Pt2CuIn(111) [P4/mmm, tetragonal], terminated by Pt2CuIn over Pt2CuIn; r2SCAN meta-GGA; workfunction 4.9 eV
MgNb2O4 [Pbcm], (010) surface, ending in half a plane of Mg over 2 O; r2SCAN meta-GGA; workfunction 3.0 eV